Calculated properties

| compound | space group | functional | result |
|---|---|---|---|
| Ag3 Sc3 Zr2 | Immm | r2SCAN meta-GGA | number of electrons in occupied 3d states per Sc atom 1.8; occupied Sc 3d band center relative to the Fermi level -1.58 eV; number of electrons in occupied 4d states per Zr atom 3.2; occupied Zr 4d band center relative to the Fermi level -1.41 eV; number of electrons in occupied 4d states per Ag atom 9.7; occupied Ag 4d band center relative to the Fermi level -5.35 eV |
| Ir4 Rh1 Ta5 | P4/mmm | r2SCAN meta-GGA | number of electrons in occupied 5d states per Ta atom 3.9; occupied Ta 5d band center relative to the Fermi level -2.89 eV; number of electrons in occupied 4d states per Rh atom 8.2; occupied Rh 4d band center relative to the Fermi level -3.09 eV; number of electrons in occupied 5d states per Ir atom 7.9; occupied Ir 5d band center relative to the Fermi level -3.44 eV |
| Ge1 La2 Ni4 P3 | P-4m2 | r2SCAN meta-GGA | number of electrons in occupied 5d states per La atom 2.4; number of electrons in occupied 4f states per La atom 0.2; occupied La 4f band center relative to the Fermi level -2.09 eV; number of electrons in occupied 3d states per Ni atom 8.9; occupied Ni 3d band center relative to the Fermi level -2.17 eV; number of electrons in occupied 4s states per Ge atom 1.4 |
| Ba3 O6 Sb2 | C2/m | r2SCAN meta-GGA | number of electrons in occupied 5p states per Ba atom 5.9; occupied Ba 5p band centre relative to the VBM -13.28 eV; number of electrons in occupied 5s states per Sb atom 1.4; occupied Sb 5s band centre relative to the VBM -7.23 eV; number of electrons in occupied 5p states per Sb atom 1.6; occupied Sb 5p band centre relative to the VBM -4.60 eV |
| hexagonal zirconium monoxide | - | r2SCAN meta-GGA | number of electrons in occupied 4d states per Zr atom 2.6; occupied Zr 4d band center relative to the Fermi level -3.65 eV; number of electrons in occupied 2p states per O atom 4.9; occupied O 2p band center relative to the Fermi level -7.08 eV |
| Ba2 Ir4 Sn5 | Cmcm | r2SCAN meta-GGA | number of electrons in occupied 5p states per Ba atom 6.0; occupied Ba 5p band centre relative to the VBM -14.11 eV; number of electrons in occupied 5d states per Ir atom 8.2; occupied Ir 5d band centre relative to the VBM -2.85 eV; number of electrons in occupied 5s states per Sn atom 1.5; occupied Sn 5s band centre relative to the VBM -7.87 eV |
| praseodymium orthophosphate | P2$_{1}$/c | r2SCAN meta-GGA | number of electrons in occupied 5d states per Pr atom 1.1; occupied Pr 5d band centre relative to the VBM -3.18 eV; number of electrons in occupied 3p states per P atom 1.0; occupied P 3p band centre relative to the VBM -4.87 eV; number of electrons in occupied 2p states per O atom 5.0; occupied O 2p band centre relative to the VBM -2.51 eV |
| Ag3AmSe3 | R-3 | r2SCAN meta-GGA | number of electrons in occupied 4d states per Ag atom 9.8; occupied Ag 4d band center relative to the Fermi level -3.96 eV; number of electrons in occupied 6d states per Am atom 2.0; number of electrons in occupied 5f states per Am atom 6.6; occupied Am 5f band center relative to the Fermi level -0.66 eV; number of electrons in occupied 4p states per Se atom 4.7 |
| K2PdICl3 | Amm2 | r²SCAN+rVV10 | number of electrons in occupied 3p states per K atom 6.0; occupied K 3p band centre relative to the VBM -12.84 eV; number of electrons in occupied 4d states per Pd atom 8.9; occupied Pd 4d band centre relative to the VBM -2.07 eV; number of electrons in occupied 5p states per I atom 5.3; occupied I 5p band centre relative to the VBM -1.64 eV |
| Cr5 La4 O15 Sr1 | C2/m | r²SCAN+U | number of electrons in occupied 2p states per O atom 4.9; occupied O 2p band center relative to the Fermi level -3.43 eV |
| Cu5 Pt6 Sn1 | Immm | r2SCAN meta-GGA | number of electrons in occupied 5d states per Pt atom 9.2; occupied Pt 5d band center relative to the Fermi level -3.17 eV; number of electrons in occupied 3d states per Cu atom 9.7; occupied Cu 3d band center relative to the Fermi level -2.37 eV; number of electrons in occupied 5s states per Sn atom 1.4; occupied Sn 5s band center relative to the Fermi level -8.70 eV |
| Ba2 O6 Sr1 Te1 | R-3 | r2SCAN meta-GGA | number of electrons in occupied 5p states per Ba atom 5.9; occupied Ba 5p band centre relative to the VBM -10.73 eV; number of electrons in occupied 5s states per Te atom 0.7; occupied Te 5s band centre relative to the VBM -8.36 eV; number of electrons in occupied 5p states per Te atom 1.2; occupied Te 5p band centre relative to the VBM -4.49 eV |
| H2 Po1 Th1 | Pmmn | r2SCAN meta-GGA | number of electrons in occupied 6p states per Po atom 4.3; occupied Po 6p band centre relative to the VBM -2.27 eV |
| I4 K1 Rb2 Tl1 | P2/m | r²SCAN+rVV10 | number of electrons in occupied 4p states per Rb atom 6.0; occupied Rb 4p band centre relative to the VBM -9.86 eV; number of electrons in occupied 3p states per K atom 6.0; occupied K 3p band centre relative to the VBM -12.70 eV; number of electrons in occupied 6s states per Tl atom 2.0; occupied Tl 6s band centre relative to the VBM -3.59 eV |
| LaCoIrGe2 | I-4m2 | r2SCAN meta-GGA | number of electrons in occupied 5d states per Ir atom 8.1; occupied Ir 5d band center relative to the Fermi level -3.11 eV; number of electrons in occupied 4s states per Ge atom 1.4; occupied Ge 4s band center relative to the Fermi level -9.36 eV; number of electrons in occupied 4p states per Ge atom 2.9; occupied Ge 4p band center relative to the Fermi level -3.61 eV |
| O1 Rh1 Sb1 Y1 | P4/nmm | r2SCAN meta-GGA | number of electrons in occupied 4d states per Y atom 1.4; occupied Y 4d band center relative to the Fermi level -5.13 eV; number of electrons in occupied 4d states per Rh atom 8.4; occupied Rh 4d band center relative to the Fermi level -3.25 eV; number of electrons in occupied 5s states per Sb atom 1.6; occupied Sb 5s band center relative to the Fermi level -10.59 eV |
| Ba2MnHfSe5 | Cmc21 | r²SCAN+rVV10 | number of electrons in occupied 5p states per Ba atom 6.0; occupied Ba 5p band centre relative to the VBM -12.44 eV; number of electrons in occupied 3d states per Mn atom 5.3; occupied Mn 3d band centre relative to the VBM -2.37 eV; number of electrons in occupied 5d states per Hf atom 2.6; number of electrons in occupied 4p states per Se atom 5.0 |
| Al1 Co1 Nb1 Ru1 | F-43m | r2SCAN meta-GGA | number of electrons in occupied 4d states per Nb atom 4.2; occupied Nb 4d band center relative to the Fermi level -3.27 eV; number of electrons in occupied 3d states per Co atom 7.8; occupied Co 3d band center relative to the Fermi level -2.46 eV; number of electrons in occupied 4d states per Ru atom 7.4; occupied Ru 4d band center relative to the Fermi level -2.97 eV |
| MnVI6 | C2/m | r²SCAN+U+rVV10 | number of electrons in occupied 3d states per Mn atom 5.3; occupied Mn 3d band center relative to the Fermi level -4.03 eV; number of electrons in occupied 3d states per V atom 3.6; occupied V 3d band center relative to the Fermi level -1.77 eV; number of electrons in occupied 5p states per I atom 5.3; occupied I 5p band center relative to the Fermi level -1.90 eV |
| Mo1 Ta1 Ti2 | F-43m | r2SCAN meta-GGA | number of electrons in occupied 3d states per Ti atom 2.8; occupied Ti 3d band center relative to the Fermi level -1.38 eV; number of electrons in occupied 5d states per Ta atom 4.1; occupied Ta 5d band center relative to the Fermi level -1.74 eV; number of electrons in occupied 4d states per Mo atom 5.4; occupied Mo 4d band center relative to the Fermi level -1.80 eV |
| Cu4 Ga1 La2 Sn3 | P-4m2 | r2SCAN meta-GGA | number of electrons in occupied 5p states per Sn atom 3.1; occupied Sn 5p band center relative to the Fermi level -2.73 eV |
| Ag5Sn2Se7 | C2 | r²SCAN+rVV10 | number of electrons in occupied 4d states per Ag atom 9.8; occupied Ag 4d band center relative to the Fermi level -3.48 eV; number of electrons in occupied 5s states per Sn atom 1.3; occupied Sn 5s band center relative to the Fermi level -8.22 eV; number of electrons in occupied 5p states per Sn atom 2.0; number of electrons in occupied 4p states per Se atom 4.7 |
| Ca2 La1 Ni2 Pt7 | R-3m | r2SCAN meta-GGA | number of electrons in occupied 5d states per Pt atom 9.1; occupied Pt 5d band center relative to the Fermi level -3.51 eV |
| Sb2 Si2 Tm5 | Cmce | r2SCAN meta-GGA | number of electrons in occupied 5d states per Tm atom 2.1; occupied Tm 5d band center relative to the Fermi level -2.73 eV; number of electrons in occupied 3p states per Si atom 3.1; occupied Si 3p band center relative to the Fermi level -2.63 eV; number of electrons in occupied 5s states per Sb atom 1.5; occupied Sb 5s band center relative to the Fermi level -9.94 eV |